Simulation summary

At the B3LYP-D4/C-PCM with no outer waters level, aqueous [Pb(HO2)(H2O)4]⁺ (roughly square pyramidal, singlet, ligand bound by 1 O, protonated at O; ligand, in any protonation state: peroxide) shows a maximum harmonic vibrational wavenumber of 3840 cm⁻¹.

At the B3LYP-D4/C-PCM with no outer waters level, aqueous [Ce(SO4)(OH)(H2O)6] (dodecahedral, doublet, ligand bound by 1 sulfuryl O; ligand, in any protonation state: sulfate) shows a maximum harmonic vibrational wavenumber of 3839 cm⁻¹.

At the B3LYP-D4/C-PCM with no outer waters level, [VO2(H3SiO4)(OH)]⁻ dissolved in water (tetrahedral, singlet, ligand bound by 1 O, protonated at O ×3; ligand, in any protonation state: silicate) shows a maximum harmonic vibrational wavenumber of 3813 cm⁻¹.

According to B3LYP-D4/C-PCM with no outer waters, aqueous [MoF2(H2O)4]⁺ (octahedral, quartet) has a maximum harmonic vibrational wavenumber of 3802 cm⁻¹.

According to B3LYP-D4/C-PCM with no outer waters, C4H5O5⁻ in water (singlet, closed by a hydrogen bond from an acidic OH to another of its oxygens, protonated at alcohol O and carboxyl O; ligand, in any protonation state: L-malate) has a maximum harmonic vibrational wavenumber of 3605 cm⁻¹.

At the B3LYP-D4/C-PCM with no outer waters level, [Ti(C4H3O6)(OH)2(H2O)]⁻ dissolved in water (distorted octahedral, singlet, ligand bound by 1 alcohol O and 2 carboxyl O, protonated at alcohol O; ligand, in any protonation state: L-tartrate) shows a maximum harmonic vibrational wavenumber of 3816 cm⁻¹.

According to B3LYP-D4/C-PCM with no outer waters, the aqueous [Cd(C3H4N2)(H2O)5]²⁺ ion (octahedral, singlet, ligand bound by 1 ring N, protonated at ring N; ligand, in any protonation state: imidazole) has a maximum harmonic vibrational wavenumber of 3830 cm⁻¹.

According to B3LYP-D4/C-PCM with no outer waters, CH2N5⁻ in water (singlet; ligand, in any protonation state: 5-aminotetrazolate) has a maximum harmonic vibrational wavenumber of 3639 cm⁻¹.